{"compound": "methylated silica glass (SiCOH) with three Si atoms per methyl group (simulation cell Si30C10O55H30)", "system": "one HF molecule, in the limiting constriction of one cell, whose centre lies 1.83 Å from the nearest atom of the undistorted network, shortest contact 2.10 Å for F···H", "method": "r2SCAN+rVV10", "remark": "the glass is a bond-switching model; the gas only turns or shifts at the saddle; a lower path may be missing", "hop distance over the barrier [Å]": 0.7, "maximum host-atom displacement between the endpoints of the migration step [Å]": 0.3, "single-hop migration barrier from the shallower site (coarser settings) [eV]": 0.06, "Em of that single hop from its lower-energy site (coarser settings) [eV]": 0.06}
{"compound": "borophosphosilicate glass (BPSG) with 3 B and 2 P atoms per 14 Si atoms (Si28B6P4O75 cell)", "system": "one CH4 molecule, in the limiting constriction of one cell, whose centre lies 2.88 Å from the nearest atom of the undistorted network, shortest contact 2.45 Å for H···O", "method": "r2SCAN+rVV10", "remark": "the glass is a bond-switching model; bonds of the glass change; the gas only turns or shifts at the saddle; counted from a lower form of the glass", "hop distance over the barrier [Å]": 0.1, "maximum host-atom displacement between the endpoints of the migration step [Å]": 2.1, "single-hop migration barrier from the shallower site (coarser settings) [eV]": 0.90, "Em of that single hop from its lower-energy site (coarser settings) [eV]": 1.17}
{"compound": "glassy AlN", "system": "one He atom, diffusion bottleneck in one simulation cell, ring of 4 Al + 4 N, center 1.69 Å from the nearest unperturbed host atom, closest contact d(He–Al) = 1.82 Å", "method": "r2SCAN+rVV10", "remark": "a learned potential made the glass", "hop distance over the barrier [Å]": 4.6, "maximum host-atom displacement between the endpoints of the migration step [Å]": 0.3, "single-hop migration barrier from the shallower site (coarser settings) [eV]": 0.78, "Em of that single hop from its lower-energy site (coarser settings) [eV]": 1.21}
{"compound": "densified a-SiO2", "system": "one H2O molecule, at one supercell's bottleneck, ringed by 10 Si and 10 O atoms and centred 1.91 Å from the nearest atom of the empty host, with a closest H–O contact of 1.69 Å", "method": "r2SCAN+rVV10", "remark": "the glass is a bond-switching model", "hop distance over the barrier [Å]": 4.3, "maximum host-atom displacement between the endpoints of the migration step [Å]": 0.3, "single-hop migration barrier from the shallower site (coarser settings) [eV]": 0.75, "Em of that single hop from its lower-energy site (coarser settings) [eV]": 1.10}
{"compound": "glassy Nb2O5", "system": "one Ne atom, at one supercell's bottleneck, ringed by 6 Nb and 6 O atoms and centred 2.04 Å from the nearest atom of the empty host, with a closest Ne–O contact of 2.56 Å", "method": "r2SCAN+rVV10", "remark": "a learned potential made the glass; bonds of the glass change", "hop distance over the barrier [Å]": 6.7, "maximum host-atom displacement between the endpoints of the migration step [Å]": 0.1, "single-hop migration barrier from the shallower site (coarser settings) [eV]": 0.30, "Em of that single hop from its lower-energy site (coarser settings) [eV]": 0.33}
{"compound": "glassy Si4O5N2", "system": "one Ne atom, diffusion bottleneck of a single cell, in an Si6N1O5 ring, centered 2.07 Å from the closest atom of the guest-free glass, closest contact d(Ne–O) = 2.35 Å", "method": "r2SCAN+rVV10", "remark": "a learned potential made the glass", "hop distance over the barrier [Å]": 4.9, "maximum host-atom displacement between the endpoints of the migration step [Å]": 0.0, "single-hop migration barrier from the shallower site (coarser settings) [eV]": 0.73, "Em of that single hop from its lower-energy site (coarser settings) [eV]": 0.76}
{"compound": "amorphous C96H54 (a-C:H, [H] = 36 at.%)", "system": "one CH4 molecule, at the bottleneck in one periodic cell, closest contact 1.74 Å between H of the gas and H of the glass, opening centred 1.65 Å from the nearest atom of the undisturbed structure", "method": "r2SCAN+rVV10", "remark": "the glass is a bond-switching model", "hop distance over the barrier [Å]": 5.7, "maximum host-atom displacement between the endpoints of the migration step [Å]": 0.4, "single-hop migration barrier from the shallower site (coarser settings) [eV]": 1.70, "Em of that single hop from its lower-energy site (coarser settings) [eV]": 2.57}
{"compound": "amorphous SiO2 with one OH group to six Si (modelled as Si36O75H6)", "system": "one NH3 molecule, at one cell's bottleneck, in a ring of 10 Si and 10 O atoms, centred 2.21 Å from the nearest atom of the undisturbed glass, closest contact H to O 2.02 Å", "method": "r2SCAN+rVV10", "remark": "the glass is a bond-switching model; a lower path may be missing", "hop distance over the barrier [Å]": 1.7, "maximum host-atom displacement between the endpoints of the migration step [Å]": 1.4, "single-hop migration barrier from the shallower site (coarser settings) [eV]": 0.01, "Em of that single hop from its lower-energy site (coarser settings) [eV]": 0.69}
{"compound": "amorphous Al2SiO5", "system": "one He atom, at one cell's bottleneck, in a ring of 2 Al, 3 Si and 5 O atoms, centred 1.67 Å from the nearest atom of the undisturbed glass, closest contact He to O 2.08 Å", "method": "r2SCAN+rVV10", "remark": "a learned potential made the glass", "hop distance over the barrier [Å]": 5.3, "maximum host-atom displacement between the endpoints of the migration step [Å]": 0.2, "single-hop migration barrier from the shallower site (coarser settings) [eV]": 0.83, "Em of that single hop from its lower-energy site (coarser settings) [eV]": 0.88}
{"compound": "non-crystalline SiCN hydrogenated to 21 at.% H (cell formula Si46N32C26H28)", "system": "one Ar atom, one cell's bottleneck, ring composition 6 Si, 3 C, 3 N, center 1.29 Å from the nearest unperturbed host atom, shortest guest–host distance 1.98 Å (Ar–H)", "method": "r2SCAN+rVV10", "remark": "the glass is a bond-switching model", "hop distance over the barrier [Å]": 3.9, "maximum host-atom displacement between the endpoints of the migration step [Å]": 2.6, "single-hop migration barrier from the shallower site (coarser settings) [eV]": 1.93, "Em of that single hop from its lower-energy site (coarser settings) [eV]": 2.78}
{"compound": "FSG (SiOF) with 7 at.% F (modeled as Si36F8O68)", "system": "one Ar atom, in the limiting constriction of one cell, whose centre lies 2.44 Å from the nearest atom of the undistorted network, shortest contact 2.76 Å for Ar···F", "method": "r2SCAN+rVV10", "remark": "the glass is a bond-switching model", "hop distance over the barrier [Å]": 5.3, "maximum host-atom displacement between the endpoints of the migration step [Å]": 0.7, "single-hop migration barrier from the shallower site (coarser settings) [eV]": 0.24, "Em of that single hop from its lower-energy site (coarser settings) [eV]": 0.26}
{"compound": "glassy HfSiO4", "system": "one H2 molecule, diffusion bottleneck of a single cell, in an Hf3Si4O7 ring, centered 1.95 Å from the closest atom of the guest-free glass, closest contact d(H–O) = 2.09 Å", "method": "r2SCAN+rVV10", "remark": "a learned potential made the glass", "hop distance over the barrier [Å]": 4.9, "maximum host-atom displacement between the endpoints of the migration step [Å]": 0.1, "single-hop migration barrier from the shallower site (coarser settings) [eV]": 0.80, "Em of that single hop from its lower-energy site (coarser settings) [eV]": 1.02}
{"compound": "phosphosilicate glass with one P to eight Si (modelled as Si32P4O74)", "system": "one Ne atom, at one cell's bottleneck, in a ring of 5 Si, 1 P and 6 O atoms, centred 2.13 Å from the nearest atom of the undisturbed glass, closest contact Ne to O 2.40 Å", "method": "r2SCAN+rVV10", "remark": "the glass is a bond-switching model", "hop distance over the barrier [Å]": 4.1, "maximum host-atom displacement between the endpoints of the migration step [Å]": 0.2, "single-hop migration barrier from the shallower site (coarser settings) [eV]": 0.52, "Em of that single hop from its lower-energy site (coarser settings) [eV]": 0.65}
{"compound": "organosilicate glass (SiCOH) with one methyl group to each Si (modelled as Si22C22O33H66)", "system": "one H2 molecule, at one cell's bottleneck, centred 1.74 Å from the nearest atom of the undisturbed glass, closest contact H to H 2.20 Å", "method": "r2SCAN+rVV10", "remark": "the glass is a bond-switching model", "hop distance over the barrier [Å]": 4.1, "maximum host-atom displacement between the endpoints of the migration step [Å]": 1.1, "single-hop migration barrier from the shallower site (coarser settings) [eV]": 0.11, "Em of that single hop from its lower-energy site (coarser settings) [eV]": 0.13}
{"compound": "porous organosilicate glass (SiCOH) with a CH3:Si ratio of 2:3 (Si27C18O45H54 model)", "system": "one Cl2 molecule, in the limiting constriction of one cell, whose centre lies 2.77 Å from the nearest atom of the undistorted network, shortest contact 2.62 Å for Cl···H", "method": "r2SCAN+rVV10", "remark": "the glass is a bond-switching model; for the intact gas, which may also react with the glass; a lower path may be missing; the top is approximate, as no saddle converged", "hop distance over the barrier [Å]": 5.5, "maximum host-atom displacement between the endpoints of the migration step [Å]": 0.3, "single-hop migration barrier from the shallower site (coarser settings) [eV]": 0.13, "Em of that single hop from its lower-energy site (coarser settings) [eV]": 0.17}
{"compound": "amorphous Al2O3", "system": "one Ne atom, at one cell's bottleneck, in a ring of 4 Al and 4 O atoms, centred 1.62 Å from the nearest atom of the undisturbed glass, closest contact Ne to O 2.19 Å", "method": "r2SCAN+rVV10", "remark": "a learned potential made the glass; bonds of the glass change", "hop distance over the barrier [Å]": 4.7, "maximum host-atom displacement between the endpoints of the migration step [Å]": 0.6, "single-hop migration barrier from the shallower site (coarser settings) [eV]": 1.45, "Em of that single hop from its lower-energy site (coarser settings) [eV]": 1.67}
{"compound": "hydrogenated amorphous silicon carbide (SiC:H) with 42% H (modelled as Si40C44H60)", "system": "one HF molecule, at one cell's bottleneck, centred 1.13 Å from the nearest atom of the undisturbed glass, closest contact H to H 1.68 Å", "method": "r2SCAN+rVV10", "remark": "the glass is a bond-switching model", "hop distance over the barrier [Å]": 0.8, "maximum host-atom displacement between the endpoints of the migration step [Å]": 0.4, "single-hop migration barrier from the shallower site (coarser settings) [eV]": 0.00, "Em of that single hop from its lower-energy site (coarser settings) [eV]": 0.07}
{"compound": "hydrogenated amorphous silicon carbonitride (SiCN:H) with 39% H (modelled as Si36N22C28H54)", "system": "one Ar atom, at one cell's bottleneck, centred 2.02 Å from the nearest atom of the undisturbed glass, closest contact Ar to H 2.22 Å", "method": "r2SCAN+rVV10", "remark": "the glass is a bond-switching model", "hop distance over the barrier [Å]": 6.8, "maximum host-atom displacement between the endpoints of the migration step [Å]": 0.5, "single-hop migration barrier from the shallower site (coarser settings) [eV]": 0.49, "Em of that single hop from its lower-energy site (coarser settings) [eV]": 0.68}
{"compound": "non-crystalline sp² BN", "system": "one NH3 molecule, at one cell's bottleneck, in a ring of 7 B and 7 N atoms, centred 1.29 Å from the nearest atom of the undisturbed glass, closest contact N to B 1.45 Å", "method": "r2SCAN+rVV10", "remark": "the glass is a bond-switching model; bonds of the glass change; for the intact gas, which may also react with the glass; a lower path may be missing", "hop distance over the barrier [Å]": 2.8, "maximum host-atom displacement between the endpoints of the migration step [Å]": 1.5, "single-hop migration barrier from the shallower site (coarser settings) [eV]": 1.53, "Em of that single hop from its lower-energy site (coarser settings) [eV]": 2.07}
{"compound": "H-containing amorphous SiOCN (11 at.% H, simulated as Si40O40N18C10H14)", "system": "one CH4 molecule, at one cell's bottleneck, in a ring of 11 Si, 2 C, 2 N and 7 O atoms, centred 2.29 Å from the nearest atom of the undisturbed glass, closest contact H to H 1.88 Å", "method": "r2SCAN+rVV10", "remark": "the glass is a bond-switching model", "hop distance over the barrier [Å]": 7.1, "maximum host-atom displacement between the endpoints of the migration step [Å]": 0.0, "single-hop migration barrier from the shallower site (coarser settings) [eV]": 0.65, "Em of that single hop from its lower-energy site (coarser settings) [eV]": 0.66}
{"compound": "CH2-bridged OSG (SiCOH) with CH2 at 25% of the bridging sites (modeled as Si32C16O48H32)", "system": "one H2 molecule, bottleneck site of one cell, centred 1.54 Å from the nearest atom of the original gas-free glass, encircled by 8 Si, 2 C and 6 O ring atoms, nearest contact hydrogen to hydrogen at 2.17 Å", "method": "r2SCAN+rVV10", "remark": "the glass is a bond-switching model; the top is approximate, as no saddle converged", "hop distance over the barrier [Å]": 8.3, "maximum host-atom displacement between the endpoints of the migration step [Å]": 0.0, "single-hop migration barrier from the shallower site (coarser settings) [eV]": 0.33, "Em of that single hop from its lower-energy site (coarser settings) [eV]": 0.36}
{"compound": "Si2N2O (amorphous)", "system": "one Ne atom, at one cell's limiting aperture, a ring window of 5 Si, 4 N and 1 O atoms, centered 1.61 Å from the closest atom of the undeformed glass, nearest contact Ne–O 2.12 Å", "method": "r2SCAN+rVV10", "remark": "a learned potential made the glass", "hop distance over the barrier [Å]": 6.3, "maximum host-atom displacement between the endpoints of the migration step [Å]": 0.1, "single-hop migration barrier from the shallower site (coarser settings) [eV]": 2.41, "Em of that single hop from its lower-energy site (coarser settings) [eV]": 2.47}
{"compound": "glassy ZrO2", "system": "one Kr atom, at one supercell's bottleneck, ringed by 5 Zr and 5 O atoms and centred 1.78 Å from the nearest atom of the empty host, with a closest Kr–O contact of 2.50 Å", "method": "r2SCAN+rVV10", "remark": "a learned potential made the glass; bonds of the glass change; a lower path may be missing", "hop distance over the barrier [Å]": 5.0, "maximum host-atom displacement between the endpoints of the migration step [Å]": 2.2, "single-hop migration barrier from the shallower site (coarser settings) [eV]": 0.69, "Em of that single hop from its lower-energy site (coarser settings) [eV]": 4.13}
{"compound": "H-containing amorphous SiBCN (8 at.% H, simulated as Si28B24N54C8H10)", "system": "one CO molecule, one cell's bottleneck, 4 Si/4 B/2 C/6 N ring, center 1.84 Å from nearest pristine-glass atom, min. contact 1.88 Å (O–H)", "method": "r2SCAN+rVV10", "remark": "the glass is a bond-switching model; for the intact gas, which may also react with the glass", "hop distance over the barrier [Å]": 9.9, "maximum host-atom displacement between the endpoints of the migration step [Å]": 1.5, "single-hop migration barrier from the shallower site (coarser settings) [eV]": 1.27, "Em of that single hop from its lower-energy site (coarser settings) [eV]": 1.28}